Computed values

Crystal; Space group; Method; Thermal expansion at 300 K (a) [ppm/K]; Thermal expansion at 300 K (b) [ppm/K]; Thermal expansion at 300 K (c) [ppm/K]
ordered Zr₀.₅Ti₀.₅N; P4/mmm, #123; r2SCAN; 8.8; 8.8; 7.3
Bi₂OS₂; P4/nmm, #129; r²SCAN+rVV10; 16.0; 16.0; 13.1
LaRhGe2; Cmcm; r2SCAN; 13.2; 6.2; 10.7
Ag₃BiCd₂O₆; C2/m, #12; r2SCAN; 11.9; 5.6; 2.9
BaTi₂O₅; C2, #5; r2SCAN; 8.0; 2.5; 18.8
beta-GaS; -; r²SCAN+rVV10; 7.5; 7.5; 12.9
Ba3SiO5; I4/mcm; r2SCAN; 27.0; 27.0; 0.0
delafossite CoPtO₂; -; r²SCAN+U; 6.6; 6.6; 3.1